DFT results

Cu3Sn2Ge3P6 [I-43m] was studied in HSE06, where its calculated energy gap equals 0.6 eV. Within HSE06, Li2ZrS3 [C2/m] is found to have a calculated energy gap of 2.3 eV. Within DD-r²SCANH with spin-orbit coupling, Tl3AsS4 [I-43m] is found to have a calculated energy gap of 1.9 eV. In the lab, Tl3AsS4 (Pnma) shows a band gap of 1.8 eV. LaNb3O6 [P63/mcm] was studied in HSE06, where its calculated energy gap equals 2.1 eV. Within r2SCAN, B6 Be2 Ni4 Y3 [Pmmm, no. 47] is found to have a calculated energy gap of 0.0 eV. Within HSE06, CsPrMgCd2S5 [P3m1] (remark: 4f levels left out) is found to have a calculated energy gap of 3.0 eV. Al4 Cu1 Ga1 Se8 [P-42m, no. 111] was studied in r2SCAN, where its calculated energy gap equals 1.3 eV. Within HSE06, Ba2 Bi1 Dy1 O6 [R-3, no. 148] (remark: 4f levels left out) is found to have a calculated energy gap of 3.9 eV. Within r2SCAN, MgTaC2 [R-3m] is found to have a calculated energy gap of 0.0 eV. Within HSE06, Gd3 Li1 O16 Si1 W3 [P-4, no. 81] is found to have a calculated energy gap of 5.1 eV. ZnC3H9P2O6N·H2O [P-1, no. 2] was studied in HSE06+D3, where its calculated energy gap equals 6.9 eV. Within r²SCAN+rVV10, Re2Os [P63/mmc] is found to have a calculated energy gap of 0.0 eV. Ba1 Ir1 Li1 [P-6m2, no. 187] was studied in r2SCAN, where its calculated energy gap equals 0.0 eV. Within r2SCAN, Hf2 Mg1 N4 Y1 [Imma, no. 74] is found to have a calculated energy gap of 0.0 eV. Ba1 Bi1 I1 Sr1 [R3m, no. 160] was studied in HSE06, where its calculated energy gap equals 1.4 eV. B2 Be2 O5 [P21, no. 4] was studied in r²SCANh, where its calculated energy gap equals 9.9 eV. Within HSE06, Cu1 Mo1 O7 W1 [P-1, no. 2] is found to have a calculated energy gap of 2.8 eV. O4 Pb3 Tl2 [C2/c, no. 15] was studied in HSE06 with spin-orbit coupling, where its calculated energy gap equals 2.1 eV. Al2 Ca1 S6 Si1 [P1, no. 1] was studied in HSE06, where its calculated energy gap equals 4.1 eV. Within HSE06, α-MoO3 [Pnma] is found to have a calculated energy gap of 3.3 eV. In experiments on it, the optical gap is 3.05 eV (approximate). Within HSEsol, Mg2ZnS3 [Cmc21] is found to have a calculated energy gap of 4.1 eV. Bi2 K1 Rb2 S6 Sc1 [P-3m1, no. 164] was studied in HSE06, where its calculated energy gap equals 2.3 eV. α-NaFeO2-type SrHfN2 [R-3m, no. 166] was studied in HSE06, where its calculated energy gap equals 1.2 eV. Within HSE06, calcium metaborate [C2/c, no. 15] is found to have a calculated energy gap of 7.2 eV. Al1 In7 P8 [F-43m, no. 216] was studied in HSE06, where its calculated energy gap equals 1.7 eV. BaAu2GeS4 [I222] was studied in HSE06, where its calculated energy gap equals 1.7 eV. Be4 C3 Si1 [P-4m2, no. 115] was studied in HSE06, where its calculated energy gap equals 1.2 eV. Cs4Sc2S5 [P-1] was studied in HSE06, where its calculated energy gap equals 3.4 eV. Ag1 Al4 Cs3 O8 [Pca21, no. 29] was studied in G0W0 with spin-orbit coupling, where its calculated energy gap equals 4.8 eV. F1 Nd3 O4 [R-3m, no. 166] was studied in HSE06 (remark: 4f levels left out), where its calculated energy gap equals 5.4 eV. As1 Cd1 K1 [Pbca, no. 61] was studied in r2SCAN, where its calculated energy gap equals 0.6 eV. Within r2SCAN, molybdenum dioxide [I41/a, no. 88] is found to have a calculated energy gap of 0.0 eV.